crystal  case  theory  remark  φ [eV]  change in work function from the unmodified surface [eV]
initially bare Rh(100), after adsorbing 20.9 F per nm²  1.15 nm² cell  rev-vdW-DF2//r2SCAN+rVV10  a rebuilt layer, which a real surface needn't reach; its electronic state is in doubt; r2SCAN+rVV10 missed its lab check on level shifts; r2SCAN+rVV10's magnetism here may be an artefact  8.41  3.03
initially bare ZrN(100) after substitution of 4.8 N per nm², each by 2 O  cell area 0.84 nm²  rev-vdW-DF2//r2SCAN+rVV10  a rebuilt layer, which a real surface needn't reach  3.72  1.00